[WC] Hf3InN (Pmmm): formation energy = -0.96 eV/atom
[r²SCAN] Ag2BiGaSe4 (I-4): formation energy = -0.35 eV/atom
[PBEsol] Sr2AlAu (Amm2): formation energy = -0.45 eV/atom
[r2SCAN+rVV10] Mn2FeCoNi8 (Fmmm) (remark: not the ground state; doubtful: it includes the strain energy of another functional's geometry): formation energy = -0.09 eV/atom
[r2SCAN+D3(BJ)] FeTaCSe2 (P3m1): formation energy = -0.41 eV/atom
[r2SCAN+D3(BJ)] ordered AuBr1.5Cl0.5 (Pm): formation energy = -0.30 eV/atom
[MS2] BaPtAl2 (R-3m) (remark: doubtful: it includes the strain energy of another functional's geometry): formation energy = -0.67 eV/atom
[SevenNet-l3i5 (machine-learned potential)] TiNbC (I41md): formation energy = -0.58 eV/atom